DFT results

- Mg₅S₄Se (No. 139): DFT (PBEsol) orientationally averaged effective hole mass (harmonic average) 0.462 mₑ, VRH shear modulus G 52.12 GPa, E_VRH 126.8 GPa, C11 144.0 GPa, C12 40.78 GPa
- CrB-type YGe (Cmcm), -1.2% uniaxial strain along [100]: HSE06 hybrid DFT (remark: without LO-TO splitting) highest-frequency Γ mode without LO–TO splitting 213 1/cm
- InSbCl₆ (No. 149): mBJ orientationally averaged effective hole mass (harmonic average) 2.422 mₑ
- Zr₄TeSe₇ (No. 156): rVV10 average volume per atom 26.9 A^3/atom
- ZnMgSSe (No. 186): DFT (PBEsol) E_form -1.04 eV per atom
- Ca3AlGa2Si2NbO14 (C2): r2SCAN meta-GGA lowest optical phonon frequency at Γ (imaginary shown as negative) 58.13 1/cm, mean high-frequency relative permittivity 3.288, polarization-averaged long-wavelength refractive index 1.813
- FeAlSr₆O₂ (No. 225): r2SCAN meta-GGA (remark: doubtful: the cell and its end members may not have kept one structure) mixing enthalpy with respect to Pm3̄m Sr₃AlO and Pm3̄m Sr₃FeO -8.166 meV/atom
- In2AlGaTe2Se2 (P1): MS0 orientationally averaged effective hole mass (harmonic average) 0.472 mₑ
- Al₂CuAgTe₄ (No. 82), +3% biaxial strain in the (100) plane, other dimensions held: HSE06 hybrid DFT calculated minimum vertical band gap 1.791 eV
- Li₂CsSbBr₆ (No. 148): optB88-vdW lowest optical phonon frequency at Γ (imaginary shown as negative) 33.49 1/cm
- Zn₄BeSe₃Te₂ (No. 44): PET-OMat-S (machine-learned potential) average volume per atom 24.6 A^3/atom
- InCsO₂ (No. 166): r2SCAN meta-GGA ω_max(Γ) of the simulation cell 462.8 1/cm
- WHfO₄ (No. 109): MACE-MPA-0 (machine-learned potential) C44 71.73 GPa, Poisson's ratio from the Hill-averaged bulk and shear moduli 0.341, longitudinal wave speed c_L in a polycrystal 5.697 km/s, transverse wave speed c_T in a polycrystalline solid 2.798 km/s, θ_D^el 402.4 K
- CoPtNi₂ (No. 123): HSE06 hybrid DFT (remark: doubtful: the cell isn't fully relaxed) lowest optical phonon frequency at Γ (imaginary shown as negative) 145.7 1/cm
- CaSnS2 (P4/mmm): RPA@r2SCAN E_form -1.49 eV per atom
- ZnLiN (No. 216): PET-MAD-S 1.6 (machine-learned potential) average lattice thermal conductivity at 300 K 16.01 W/m-K, lattice thermal conductivity (κ_xx + κ_yy + κ_zz)/3 at 300 K with one isotope per element 19.02 W/m-K